Simulation summary

NiAs-type magnesium telluride was studied in HSE, where its calculated VBM–CBM gap equals 1.50 eV. Experiment gives MgTe (phase not stated) a band gap of 3.5 eV (approximate value).
Within r²SCAN, HfSn [No. 198] is found to have a Hf 5d partial density of states at the Fermi level per eV per Hf atom of 1.20, a Sn 5s partial density of states at the Fermi level per eV per Sn atom of 0.022 and a Sn 5p partial density of states at the Fermi level per eV per Sn atom of 0.42.
Within r²SCAN, Hf2NiC [No. 63] is found to have a real part of the dielectric constant at a wavelength of 633 nm of 6.9 and an ε″(633 nm) of 18.
Tl3CeY2Te6 [No. 12] was studied in r2SCAN+rVV10, where its minimum Y–Te interatomic distance equals 3.09 angstrom, its minimum Ce–Te interatomic distance equals 3.18 angstrom and its minimum Tl–Te interatomic distance equals 3.40 angstrom.
Ag3OF2 [C2/m] was studied in r²SCAN, where its ΔEf equals -0.78 eV atom⁻¹.
La2SbN [No. 62] was studied in r2SCAN+rVV10, where its stiffness matrix element C11 equals 73.4 GPa, its stiffness matrix element C12 equals 34.7 GPa, its stiffness matrix element C13 equals 29.3 GPa, its stiffness matrix element C22 equals 103 GPa, its stiffness matrix element C23 equals 54.8 GPa and its stiffness matrix element C33 equals 43.5 GPa.
Mg2Rh5B2P [No. 127] was studied in r²SCAN, where its ΔEf equals -0.67 eV atom⁻¹.
Hf2Ta3Ru [No. 194] was studied in r²SCAN, where its G-modulus equals 85.8 GPa, its Young's modulus equals 223 GPa, its lateral contraction ratio ν equals 0.30, its ρ_calc equals 14.6 g cm⁻³, its bulk modulus under hydrostatic loading equals 187 GPa and its universal elastic anisotropy (AU) equals 0.02.